compound & symmetry & case & theory & remark & result \\
\hline
BaPtGa & P-6m2 & - & DFT-PBEsol & - & ΔE_f -0.7 eV/atom \\
KSePTe & Cc & - & DFT-HSE06 & - & calculated energy band gap 1.8 eV \\
SrMg2TeO6 & R-3 & - & MACE-MPA-0+D3(BJ) (machine-learned potential) & without LO-TO splitting & maximum zone-center phonon frequency (no LO-TO splitting) 720 cm⁻¹ \\
CdPdAu6 & I4/mmm & pressure: 4 GPa & DFT-r2SCAN & - & calculated energy band gap 0.0 eV \\